DFT results

Crystal & Space group & System & Theory & Remark & E$_{vac}$ − E$_{CBM}$ [eV] & measured \\
\hline
Cd2HgTe3 & Pmn21 & (100) surface, 4.6 Å film & GGA-PBEsol & - & 3.51 & - \\
Cd1 S2 Te3 Zn4 & R3m & (11$\bar{2}$0) slab, 4.2 Å thick layer & HISS+SOC & - & 2.86 & - \\
O3 Pd1 Ra2 & Immm & (001) slab, 6.7 Å thick layer & HSE12s & doubtful: this k-mesh is coarse for a metal & 1.08 & - \\
As1 Na1 S2 & C2/c & (001) slab, 13.7 Å thick layer & TASK & - & 3.19 & - \\
LiInI4O12 & P-1 & sheet, 2 layers & rVV10 & - & 4.07 & - \\
Cd2 S3 Zn1 & Pmn2$_1$ & (100) slab, 8.0 Å thick layer & GAM & - & 3.97 & - \\
Mo2 S5 Te1 W1 & Cm & 2D form, 3-layer slab & HSE06+D3(BJ) & doubtful & 3.57 & - \\
SnBiSe3 & P21/m & (010) surface, 8.1 Å film & GGA-PBEsol & - & 4.28 & - \\
MgSnGe2O6 & R3 & sheet, 3 layers & vdW-DF2 & doubtful & 3.07 & - \\
At1 Co1 O6 Ra1 & P312 & (11$\bar{2}$0) slab, 5.2 Å thick layer & r²SCAN+rVV10 & - & 4.93 & - \\
Cd1 Pb2 Se1 Te2 & C2/m & (110) slab, 12.5 Å thick layer & HISS & - & 3.60 & - \\
Cd2SnO4 & C2/m & (110) surface, 12.5 Å film & HISS+SOC & - & 4.70 & - \\
anatase-type ZrO2 & I41/amd & (110) surface, 4.2 Å film & r²SCAN & - & 2.27 & ZrO2 (phase not stated): electron affinity = 2.5 eV \\
Br2 Cl2 Mg1 Rb2 & I4/mmm & (100) slab, 5.0 Å thick layer & GGA-PBEsol & - & 1.89 & - \\
PbFCl-type NdSF & - & (100) slab, 9.7 Å thick layer & r²SCAN & - & 4.76 & - \\
Ir1 La1 O4 & P2$_1$/c & (001) slab, 3.7 Å thick layer & BLYP & - & 3.51 & - \\